{"compound": "Y2ZnGa9", "space_group": "P4/mmm", "method": "r²SCAN", "bulk modulus [GPa]": 69}
{"compound": "SrNi6Zn6", "space_group": "Immm", "method": "r²SCAN", "plasma frequency [eV]": 3.63, "rms Fermi velocity [×10⁵ m/s]": 3.68, "resistivity times mean free path [×10⁻¹⁶ Ω m²]": 14.9, "lowest plasma frequency [eV]": 2.77, "highest plasma frequency [eV]": 4.67, "resistivity times mean free path along best axis [×10⁻¹⁶ Ω m²]": 10.1}
{"compound": "TiRhIr6", "space_group": "Fm-3m", "method": "r²SCAN", "reflectance (450 nm) [%]": 67, "reflectance (550 nm) [%]": 74, "reflectance (633 nm) [%]": 70, "reflectance (650 nm) [%]": 70}
{"compound": "FePd2Pt", "space_group": "P21/m", "method": "r²SCAN", "sizes of spin moments (with spin-orbit coupling, Fe) [μB]": 3.50, "sizes of spin moments (with spin-orbit coupling, Pd) [μB]": 0.30, "sizes of spin moments (with spin-orbit coupling, Pt) [μB]": 0.45, "net spin moment (with spin-orbit coupling) [μB per formula unit]": 4.43}
{"compound": "Mg2CoRhAs2", "space_group": "Ibam", "method": "HSE", "computed band gap [eV]": 0.00}
{"compound": "VNiAl2", "space_group": "P4/mmm", "method": "r²SCAN", "permittivity at 633 nm (ε1)": 6.3, "permittivity at 633 nm (ε2)": 16}
{"compound": "C5H10N2O6", "space_group": "P21", "method": "r2SCAN+rVV10", "electron mass (along a) [m_e]": 23, "electron mass (along b) [m_e]": 28}
{"compound": "Co3Te2Se2", "space_group": "C2/m", "method": "r²SCAN", "bulk modulus [GPa]": 74}
{"compound": "KPtPaTe3", "space_group": "Cmcm", "method": "r2SCAN+rVV10", "electron effective mass [m_e]": 18.00}
{"compound": "Ta4AlC2P", "space_group": "P-6m2", "method": "r²SCAN", "remark": "metallic, and in good metals electrons carry most of the heat", "bulk over shear modulus": 1.60, "longitudinal sound speed [km/s]": 5.75, "transverse sound speed [km/s]": 3.36, "mean sound speed [km/s]": 3.72, "Debye temperature [K]": 460, "minimum lattice thermal conductivity [W/(m K)]": 1.2}
{"compound": "Sc3Pd2Si4", "space_group": "C2/m", "method": "r²SCAN", "interband ε2 (0.5 eV)": 51, "interband ε2 (0.75 eV)": 34, "interband ε2 (1 eV)": 28, "interband ε2 (1.25 eV)": 24, "interband ε2 (1.5 eV)": 21, "interband ε2 (2 eV)": 20}
{"compound": "PdSi64", "space_group": "R-3m", "method": "r²SCAN", "volume [Å³/atom]": 20.1}
{"compound": "CaRh4Zn8", "space_group": "I4/mmm", "method": "r²SCAN", "reflectance (450 nm) [%]": 43, "reflectance (550 nm) [%]": 47, "reflectance (633 nm) [%]": 54, "reflectance (650 nm) [%]": 55}
{"compound": "Ca2Ag4F9", "space_group": "C2/c", "method": "r²SCAN", "volume [Å³/atom]": 14.7}
{"compound": "Sc3Zr3PdTe2", "space_group": "P-62m", "method": "r²SCAN", "volume [Å³/atom]": 22.2}
{"compound": "ScB4", "space_group": "P4/mbm", "method": "r²SCAN", "remark": "metallic, and in good metals electrons carry most of the heat", "electronic thermal conductivity by Wiedemann Franz at 300 K [W/(m K)]": 21, "bulk over shear modulus": 1.74, "longitudinal sound speed [km/s]": 10.2, "transverse sound speed [km/s]": 5.81, "mean sound speed [km/s]": 6.46, "Debye temperature [K]": 911, "minimum lattice thermal conductivity [W/(m K)]": 2.7}
{"compound": "TaBe12", "space_group": "I4/mmm", "method": "r²SCAN", "electrons per atom (filled shells, Ta 5d)": 3.9, "band centre from the Fermi level (filled shells, Ta 5d) [eV]": -2.63}
{"compound": "La3Pd8Au", "space_group": "R3m", "method": "r²SCAN", "shear modulus [GPa]": 32.5, "Young's modulus [GPa]": 88.6, "Poisson ratio": 0.36, "density [g/cm³]": 10.5, "hydrostatic bulk modulus [GPa]": 109, "universal anisotropy index": 0.52}
{"compound": "Fr5Br4F", "space_group": "I4", "method": "r2SCAN+rVV10", "energy above hull [meV/atom]": 77, "density [g/cm³]": 5.34, "formation energy with spin-orbit coupling [eV/atom]": -2.084}
{"compound": "Ca2NiGe", "space_group": "R3m", "method": "r2SCAN+rVV10", "states at the Fermi level [per eV per atom]": 0.61}
{"compound": "RaRu2As2", "space_group": "I4/mmm", "method": "HSE", "computed band gap with spin-orbit coupling [eV]": 0.00}
{"compound": "TiCo4Pt", "space_group": "F-43m", "method": "HSE", "computed band gap [eV]": 0.00}
{"compound": "TiTa2W2Mo4", "space_group": "C2/m", "method": "r²SCAN", "plasma frequency [eV]": 6.04, "rms Fermi velocity [×10⁵ m/s]": 6.74, "resistivity times mean free path [×10⁻¹⁶ Ω m²]": 9.46, "lowest plasma frequency [eV]": 5.16, "highest plasma frequency [eV]": 6.59, "resistivity times mean free path along best axis [×10⁻¹⁶ Ω m²]": 8.10}
{"compound": "TiIn3", "space_group": "I4/mmm", "method": "r²SCAN", "remark": "metallic, and in good metals electrons carry most of the heat", "electronic thermal conductivity by Wiedemann Franz at 300 K [W/(m K)]": 43, "bulk over shear modulus": 1.77, "longitudinal sound speed [km/s]": 4.33, "transverse sound speed [km/s]": 2.46, "mean sound speed [km/s]": 2.73, "Debye temperature [K]": 295, "minimum lattice thermal conductivity [W/(m K)]": 0.68}